{"formula": "GeBi2Se2Te2", "sg": "No. 166", "case": "under 4 GPa", "xc": "MS-B86bl", "DOS near E_F (about ±0.2 eV) [states/eV per atom]": 0.399}
{"formula": "NaNi2AlSe4 (sodium nickel aluminum selenide)", "sg": "No. 121", "xc": "PET-OMat-S (machine-learned potential)", "minimum optical phonon frequency ω_min at the Γ point (imaginary modes negative) [cm⁻¹]": 69.79}
{"formula": "RbSrRhF6 (rubidium strontium rhodium fluoride)", "sg": "No. 216", "xc": "WC", "calculated smallest direct gap [eV]": 2.076}
{"formula": "Ni-Pd-Al compound Ni5PdAl2", "sg": "No. 139", "xc": "DFT-PBEsol", "DOS near E_F (about ±0.2 eV) [states/eV per atom]": 0.877, "degree of spin polarisation around E_F [%]": -40.31, "maximum local spin moment [μ_B]": 0.287}
{"formula": "Mg4Hg3Se3Te4", "sg": "No. 160", "xc": "DFT (r2SCAN)", "atomic volume [Å³/atom]": 31.3}
{"formula": "C6H2Cl2O4", "sg": "No. 14", "case": "(001) biaxial strain, ε = +1%", "xc": "rVV10", "remark": "doubtful: the cell isn't fully relaxed", "calculated energy gap [eV]": 0.95}
{"formula": "MgPb3Sn2Se6 (magnesium lead tin selenide)", "sg": "No. 156", "case": "+2% uniaxial deformation along [11-20]", "xc": "DFT (r2SCAN)", "unit-cell edge length a [angstrom]": 4.246, "unit-cell parameter c [angstrom]": 20.84, "mass density [g/cm^3]": 6.839, "average nearest-neighbor distance [angstrom]": 2.967, "shortest Se–neighbor distance in the first coordination shell [angstrom]": 2.800, "longest Se bond length in the first coordination shell [angstrom]": 3.106}
{"formula": "Al6Se3S2", "sg": "No. 166", "xc": "BEEF-vdW", "DOS near E_F (about ±0.4 eV) [states/eV per atom]": 0.260}
{"formula": "La-Ag-Sn compound La5Ag4Sn", "sg": "No. 123", "case": "+2.25% shear deformation between [110] and [001]", "xc": "r²SCAN+SOC", "DOS near E_F (about ±0.2 eV) [states/eV per atom]": 0.894}
{"formula": "delafossite PtCoO2", "case": "-2% uniaxial deformation along [1-100]", "xc": "DFT-PBEsol", "atomic volume [Å³/atom]": 10.0}
{"formula": "Y-Zn-Ga compound YZnGa", "sg": "No. 187", "xc": "PET-OMAD-S (machine-learned potential)", "Θ_D (elastic) [K]": 345.2}
{"formula": "CaMn2O5", "sg": "Pmmn", "case": "+1% uniaxial strain along [001]", "xc": "M06-SX", "calculated energy gap [eV]": 1.96}